Simulation summary

crystal; space group; case; theory; remark; result
monoclinic HfO2(010) between TiN(001) electrodes with 3.7 more O per nm²; -; "Hf atom (bonded to 5 O at 1.94 to 2.25 Å and 1 H at 2.21 Å; bonded to the added H; 3.0 Å into the monoclinic HfO2(010) from the electrode's outer plane) at H on O's site (2.0 Å into the monoclinic HfO2(010) from the electrode's outer plane) in a stack"; LAK ΔSCF on r²SCAN geometries; "atoms' shifts narrowly missed their lab check; one small model of the interface; a final state screened by an electron from the metal, up to 1 eV under the poorly screened one; the frozen core made Hf's shifts 21% too large in test molecules"; ΔBE (Hf 4f, same atom, with defect minus without) 0.00 eV
HfZrO4; Pc; N on O's site next to Ti on Hf's site, polar orthorhombic phase, Hf and Zr in alternate (001) planes, charge -1, on the O site with 2 Hf at 2.12 to 2.24 Å and 2 Zr at 2.15 to 2.26 Å, atom: Hf with 6 O at 2.08 to 2.27 Å and 1 N at 2.23 Å, 2.2 Å from the defect; r²SCAN ΔSCF; "such values missed their lab check, which had only other elements; the frozen core may make Hf's shifts 10 to 20% too large"; "Hf 4f core-level shift relative to the perfect crystal -0.44 eV; Hf 4f BE shift due to initial-state effects, relative to the perfect lattice -0.36 eV; screening contribution to the Hf 4f binding-energy shift with respect to the pristine crystal -0.08 eV"
monoclinic ZrO2; -; Hf_Zr–Si_Zr, charge 0, atom: Hf with 7 O at 2.04 to 2.27 Å, part of the defect; HSE06 ΔSCF on r²SCAN geometries; "such values missed their lab check, which had only other elements; the frozen core may make Hf's shifts 10 to 20% too large"; Hf 4f core-level binding energy shift relative to substitutional Hf on the Zr site in charge state 0 -0.07 eV
HfO2 on InGa3Zn2O8 (both amorphous); -; "Hf atom (bonded to 8 O at 2.00 to 2.60 Å; 3.4 Å from the defect's centre; 3.0 Å into the amorphous HfO2 from the interface) at an O vacancy with added N (charge +5; 0.3 Å into the amorphous HfO2 from the interface) in a stack"; r²SCAN ΔSCF on HSE06 geometries; "atoms' shifts narrowly missed their lab check; one small model of the interface; includes a wider rearrangement of the stack; atoms move off their sites; the frozen core made Hf's shifts 21% too large in test molecules"; hafnium 4f binding energy minus its average over the interior of the amorphous HfO2 lacking the defect 0.72 eV